{"compound": "Hf2B3C", "space_group": "Imm2", "system": "-2% uniaxial strain along [010]", "method": "GGA-PBEsol", "volume [Å³ per atom]": 9.3}
{"compound": "IrPt2Cu3", "space_group": "Pmmm", "method": "HSE", "volume [Å³ per atom]": 13.5}